DFT results

The band of the Si-O stretch of OH bonded to Si (mixed with the motion of the slab's own bonds; one mode per cell) at the reacting site before the step O-H* + O-Hf(OMe)3* → (O)2Hf(OMe)2* + MeOH (earlier: Hf(OMe)4 monomer binds at O-H and loses OMe as MeOH) on amorphous SiO2 with 4.1 OH per nm² (1.5 nm² cell) was studied in r2SCAN+rVV10 (remark: one small patch, and a learned potential made the glass), where its mean internuclear distance r of the bonds taking part in the stretch equals 1.613 Å, its longitudinal Cartesian force constant between the bonded atoms equals 28.3 eV/Å² and its relative contribution of the named vibration to the band equals 55 %.

The band of the Al-N stretch of NH2 bonded to Al (4 modes per cell) at the reacting site after the step N-H* + N-Hf(NH2)3* → (N)2Hf(NH2)2* + NH3 (earlier: HfCl4 binds at N-H and loses Cl as HCl, then NH3 replaces the grafted group's Cl with NH2, releasing HCl (three times)) on AlN(10-10) with all Al on-top sites singly occupied by NH<sub>2</sub> and all N on-top sites by H (computational cell 0.9 nm² in area) was studied in r2SCAN+rVV10 (remark: the product may have lower forms), where its mean internuclear distance r of the bonds taking part in the stretch equals 1.821 Å, its longitudinal Cartesian force constant between the bonded atoms equals 16.1 eV/Å² and its relative contribution of the named vibration to the band equals 56 %.

Within r2SCAN+rVV10, the band of the antisymmetric C-H stretch of CH3 bonded to Si (2 modes per cell) at the reacting site before the step F* + SiMe3* → SiMe3F (earlier: SiMe3F dissociates at its bond to F) on pristine Mo(110) (computational cell 1.1 nm² in area) is found to have a mean internuclear distance r of the bonds taking part in the stretch of 1.093 Å and a longitudinal Cartesian force constant between the bonded atoms of 30.3 eV/Å².

The band of the symmetric N-H stretch of NH2 bonded to Hf (the higher in wavenumber of 2 such; one mode per cell) at the reacting site after the step N-HfCl2(NH2)* + NH3 → N-HfCl(NH2)2* + HCl (earlier: HfCl4 binds at N-H and loses Cl as HCl, then NH3 replaces the grafted group's Cl with NH2, releasing HCl) on β-Si<sub>3</sub>N<sub>4</sub>(0001) surface terminated with 6.0 NH<sub>2</sub> and 6.0 NH per nm² (computational cell 1.5 nm² in area) was studied in rev-vdW-DF2 (remark: the product may have lower forms), where its mean internuclear distance r of the bonds taking part in the stretch equals 1.022 Å.

Within r2SCAN+rVV10, the band of the Si-Si stretch of SiH bonded to two Cl and Si (mixed with the symmetric Si-Cl stretch of Cl bonded to Si; motion of the slab's own bonds; one mode per cell) at the reacting site after the step SiH2Cl2(g) → SiHCl2* + H* (at an adatom and the nearest rest atom (bare Si and bare Si)) on clean Si(111)-2×2 with adatoms (1.5 nm² cell) (remark: the product may have lower forms) is found to have a mean internuclear distance r of the bonds taking part in the stretch of 2.342 Å and a longitudinal Cartesian force constant between the bonded atoms of 9.3 eV/Å².

The band of the Ga-O stretch of OH bonded to Ga and W (mixed with the antisymmetric W-F stretch of F bonded to W; Ga-F stretch of F bonded to Ga and W; one mode per cell) at the reacting site before the step O-H* + O-WF5* → (O)2WF4* + HF (earlier: WF6 binds at O-H and loses F as HF) on amorphous InGaZnO<sub>4</sub> slab bearing 6.9 OH per square nanometer of surface (computational cell 1.2 nm² in area) was studied in r2SCAN+rVV10 (remark: one small patch, and a learned potential made the glass), where its mean internuclear distance r of the bonds taking part in the stretch equals 1.967 Å, its longitudinal Cartesian force constant between the bonded atoms equals 6.4 eV/Å² and its relative contribution of the named vibration to the band equals 32 %.

The band of the Al-O stretch of OH bonded to two Al (one mode per cell) at the reacting site after the step O-H* + SiMe2(NMe2)2 → O-SiMe2(NMe2)* + HNMe2 on hydroxylated α-Al<sub>2</sub>O<sub>3</sub>(0001) surface with 15.3 bridging OH groups per nm² (computational cell 1.4 nm² in area) was studied in rev-vdW-DF2 (remark: the product may have lower forms), where its mean internuclear distance r of the bonds taking part in the stretch equals 1.823 Å.

The band of the W-C stretch of C bonded to O and W (2 modes per cell) at the reacting site before the step W(CO)5* → W(CO)4* + CO* (earlier: W(CO)6 dissociates at its bond to CO) on pristine Ru(0001) (computational cell 1.0 nm² in area) was studied in rev-vdW-DF2, where its mean internuclear distance r of the bonds taking part in the stretch equals 2.059 Å.

The band of the antisymmetric Ti-O stretch of OH bonded to three Ti (mixed with the antisymmetric Ti-O stretch of O bonded to Mo and three Ti; 5 modes per cell) at the reacting site after the step O-H* + MoO2Cl2 → O-MoO2Cl* + HCl on TiN(111) with the next N layer sites fully taken by O and one third of the O capped with H (computational cell 0.9 nm² in area) was studied in rev-vdW-DF2 (remark: an idealized termination; the product may have lower forms), where its mean internuclear distance r of the bonds taking part in the stretch equals 2.116 Å.

Within r2SCAN+rVV10, the band of the Hf-O stretch of OH bonded to two Hf (one mode per cell) at the reacting site after the step O-H* + HfCl4 → O-HfCl3* + HCl on amorphous HfO<sub>2</sub> slab bearing 6.7 OH per square nanometer of surface (computational cell 1.2 nm² in area) (remark: one small patch, and a learned potential made the glass; the product may have lower forms) is found to have a mean internuclear distance r of the bonds taking part in the stretch of 2.098 Å and a longitudinal Cartesian force constant between the bonded atoms of 8.5 eV/Å².

Within rev-vdW-DF2, the band of the C-C stretch of CH bonded to two C (the 2nd highest in wavenumber of 4 such; 2 modes per cell) at the reacting site after the step RuCp2 → Ru(C5H5)* + C5H5* on bare Al(111) (1.1 nm² cell) (remark: the product may have lower forms) is found to have a mean internuclear distance r of the bonds taking part in the stretch of 1.424 Å.